F5Mo (#12); optB88-vdW; spin moment of Mo 0.44 μB
I2Mo (#64); PBE0 (remark: it relaxed far from the starting structure); spin moment of Mo 0.00 μB
Cl2MoO (#12); BLYP (remark: it relaxed far from the starting structure); spin moment of Mo 0.00 μB
Br3Mo (#59); PBE0; spin moment of Mo 2.07 μB
cubic GaMo4S8; PBE0; spin moment of Mo 0.19 μB
Mo2S3 (#11); AM05; spin moment of Mo 0.00 μB
red bronze KMo3O9 (C2/m); RPBE; spin moment of Mo 0.00 μB